Simulation summary

Crystal & Symmetry & Theory & Result \\
\hline
ZnTi(SO4)3 & R3c & DFT-r2SCAN & C11 96.5 GPa; C12 29.7 GPa; C13 77.4 GPa; C33 148 GPa; C44 55.4 GPa; C14 -13.3 GPa \\
Zr2RuPtBi2 & I-42d & DFT-r2SCAN & C11 212 GPa; C12 96.6 GPa; C13 95.7 GPa; C33 214 GPa; C44 54.6 GPa; C66 52.2 GPa \\